Calculated properties

r²SCAN+rVV10 gives a CuInP2S6-type monolayer of AgBiP2Se6 (relaxed from a polar start, dipole pointing up) (remark: not checked against measurements) a thickness between its outer atomic planes of 3.58 Å, an out-of-plane 2D polarization (positive upward) of 0.690 pC/m and an electrostatic potential step (vacuum above minus below) of 0.078 V.